First-principles data

L12 TiRh3, ε_biax = +3.6% in the (110) plane, all other strains zero by r2SCAN → mean Fermi velocity 3.836 10⁵ m/s, energy relative to the unstrained cell 59.63 meV/atom, mean in-plane stress, positive in tension 17.82 GPa
AgAlTiSe4 in I-4, on the lattice of AgAlSnSe4 by r2SCAN → calculated smallest direct gap 1.589 eV